{"formula": "an O vacancy near the interface of amorphous La2O3 on amorphous HfO2", "case": "0.4 Å into the amorphous HfO2 from interface 2, at a site bonded to 3 Hf + 1 La", "xc": "DFT-HSE06", "remark": "one site in one model; a metastable level; the glass itself may hold the carrier; not converged with the cell's size; a lower structure may be missing; this method missed its lab check", "(+2/+1) charge transition level above the VBM of amorphous La2O3 [eV]": 3.82, "depth of the (+2/+1) defect level below the conduction band edge of amorphous La2O3 [eV]": 0.90, "(+2/+1) charge transition level above the VBM of amorphous HfO2 [eV]": 4.56, "depth of the (+2/+1) defect level below the conduction band edge of amorphous HfO2 [eV]": 0.99}